r2SCAN+rVV10 gives one Kr atom on free-standing monolayer h-BN with a ten-atom hole (two fused rings) whose 8 rim atoms each carry one H (the relaxed defect's two sides differ, and one is called the upper, at the transition state for passing through) a pore widening as mean in-plane displacement of the nearest N atoms away from the guest of 0.08 angstrom.